Computed values

- Li3AsO4·8H2O (space group P1): r2SCAN+rVV10 hole mass 6° off the c-axis 18 m_e, hole mass along an axis tilted 6° from [1$\bar{1}$0] 42 m_e